Simulation summary

## the gas-phase dissociation HfCl3(OSiH3)⁻ → HfCl2(OSiH3) + Cl⁻
ωB97M-V//ωB97X-D3(BJ) results
remark: not checked against measurements
dissociation energy at 0 K: 2.57 eV

## antiparallel bilayer PtSe2 with AbC AcB stacking, stacking written from the bottom layer up, anion sites capitalized, field D/ε0 applied normal to the layers, positive toward the top, no relaxation in the field, top vacuum referenced to bottom vacuum after subtracting the applied potential ramp
rev-vdW-DF2 results
remark: not checked against measurements
ΔV at D/ε0 = -2 V/nm: -1948.4 mV
ΔV at D/ε0 = -1 V/nm: -931.6 mV
ΔV at D/ε0 = -0.4 V/nm: -321.7 mV
ΔV at D/ε0 = 0 V/nm: 84.8 mV
ΔV at D/ε0 = 0.4 V/nm: 491.2 mV
ΔV at D/ε0 = 1 V/nm: 1101.0 mV